Calculated properties

Task: estimate the CHGNet 0.3.0 (machine-learned potential) result for vacancy-ordered double perovskite PtCs2Cl6 (-1.5% (001) biaxial strain).
Answer: elastic strain energy 0.680 meV atom⁻¹ and mean in-plane stress (negative in compression) -0.246 GPa

Q: What does PBE give for orthorhombic ordered In0.5Ga0.5Te (space group I222) (-4.5% (001) biaxial strain)?
A: The elastic strain energy is 20.23 meV atom⁻¹ and the mean in-plane stress (negative in compression) is -2.404 GPa.

Q: What does PBEsol give for orthorhombic MoW2Si6 (space group C222) (under uniaxial strain of +1.5% in the [100] direction, other dimensions fixed)?
A: The elastic strain energy is 3.967 meV atom⁻¹ and the applied uniaxial stress (σ > 0 for tension) is 6.330 GPa.

Task: estimate the r2SCAN result for monoclinic In2YN3 (space group C2/c) (-4.5% (001) biaxial strain).
Answer: elastic strain energy 71.61 meV atom⁻¹ and mean in-plane stress (negative in compression) -20.21 GPa

Task: estimate the SevenNet-0 (machine-learned potential) result for GdRu2Ge2 (space group I4/mmm) (+1% biaxial strain in the (001) plane).
Answer: elastic strain energy 2.205 meV atom⁻¹ and mean in-plane stress (negative in compression) 1.896 GPa

Task: estimate the PET-OMat-S (machine-learned potential) result for monoclinic WMn3P2As2 (space group Pm) (+3.6% (001) biaxial strain).
Answer: elastic strain energy 23.53 meV atom⁻¹ and mean in-plane stress (negative in compression) 6.934 GPa

Q: What does PET-OMat-S+D3(BJ) (machine-learned potential) give for orthorhombic Si2N2O (space group Cmc21) (-1.5% (010) biaxial strain)?
A: The elastic strain energy is 5.246 meV atom⁻¹ and the mean in-plane stress (negative in compression) is -4.687 GPa.

Task: estimate the PET-OMAD-S (machine-learned potential) result for orthorhombic ordered Zr0.5Ti0.5O2 (space group Cmmm) (under +3% shear between [100] and [010]).
Answer: elastic strain energy 1.236 meV atom⁻¹ and shear stress 1.176 GPa

Task: estimate the WC result for an atomically thin sheet of ZrS2 (uniaxial ε = -0.75% along the shortest lattice translation).
Answer: elastic strain energy 0.524 meV atom⁻¹ and σ_2D (uniaxial, tensile positive) -0.593 N/m

Q: What does PBE give for orthorhombic Ru3NbO8 (space group Cmmm) (+2% biaxial (100) strain at constant perpendicular cell length) (remark: doubtful)?
A: The elastic strain energy is 14.46 meV atom⁻¹.

Q: What does MACE-MPA-0 (machine-learned potential) give for monoclinic SnIn6 (space group C2/m) (+1.5% (001) biaxial strain) (remark: doubtful: it relaxed to a cell whose proportions differ from the given one's by over 8%)?
A: The elastic strain energy is 0.763 meV atom⁻¹ and the mean in-plane stress (negative in compression) is 0.361 GPa.

Q: What does MEAM (force field) give for rhombohedral Ni3Cr (space group R-3m) (-2.4% (0001) biaxial strain)?
A: The elastic strain energy is 17.16 meV atom⁻¹ and the mean in-plane stress (negative in compression) is -11.03 GPa.

Q: What does MACE-MPA-0 (machine-learned potential) give for CdZn5S5Se (space group P3m1) (-2% biaxial strain in the (11-20) plane)?
A: The elastic strain energy is 6.075 meV atom⁻¹ and the mean in-plane stress (negative in compression) is -2.223 GPa.

Q: What does PBE give for Mg2Cd2S3Se (space group Cmmm) (+2% biaxial strain in the (010) plane)?
A: The elastic strain energy is 5.771 meV atom⁻¹ and the mean in-plane stress (negative in compression) is 2.313 GPa.

Task: estimate the PBEsol result for monoclinic ordered Hg0.5Zn0.5S (space group Cm) (-0.75% (010) biaxial strain).
Answer: elastic strain energy 0.912 meV atom⁻¹ and mean in-plane stress (negative in compression) -0.758 GPa

Task: estimate the MEAM (force field) result for orthorhombic Ni3Co3Fe2 (space group Pmmm) (under uniaxial strain of +2.4% in the [100] direction, other dimensions fixed).
Answer: elastic strain energy 5.769 meV atom⁻¹ and applied uniaxial stress (σ > 0 for tension) 6.712 GPa

Q: What does r2SCAN give for monoclinic Sn2InAu9 (space group P2) (+3.6% biaxial (001) strain at constant perpendicular cell length) (remark: doubtful)?
A: The elastic strain energy is 32.22 meV atom⁻¹.

Task: estimate the PET-OMat-S (machine-learned potential) result for trigonal TaSi5C5Sn (space group P3) ([11-20] axis strained uniaxially by -1.5%).
Answer: elastic strain energy 1.983 meV atom⁻¹ and applied uniaxial stress (σ > 0 for tension) -3.410 GPa

Q: What does PBEsol give for LaBiAl2O6 (space group R32) (+3% biaxial strain in the (0001) plane, other dimensions held)?
A: The elastic strain energy is 26.92 meV atom⁻¹ and the mean in-plane stress (negative in compression) is 12.75 GPa.

Task: estimate the LDA result for CdI2-type HfS2 (under +1.5% shear between [1-100] and [0001]).
Answer: elastic strain energy 0.178 meV atom⁻¹ and shear stress 0.183 GPa

Task: estimate the MACE-MPA-0 (machine-learned potential) result for orthorhombic MnRb2Te2 (space group Ibam) (under +1.5% shear between [001] and [100]).
Answer: elastic strain energy 0.256 meV atom⁻¹ and shear stress 0.133 GPa

Task: estimate the MACE-MPA-0 (machine-learned potential) result for trigonal AlGaInAs3 (space group P3m1) (-1.5% (0001) biaxial strain).
Answer: elastic strain energy 4.819 meV atom⁻¹ and mean in-plane stress (negative in compression) -2.064 GPa

Task: estimate the PBEsol result for rhombohedral Cs6OCl4 (space group R-3c) ([0001] axis strained uniaxially by -1%).
Answer: elastic strain energy 0.270 meV atom⁻¹ and applied uniaxial stress (σ > 0 for tension) -0.234 GPa

Task: estimate the PBE result for orthorhombic TaSr2ScO6 (space group Pmm2) ([100] axis strained uniaxially by +1%).
Answer: elastic strain energy 1.141 meV atom⁻¹ and applied uniaxial stress (σ > 0 for tension) 2.788 GPa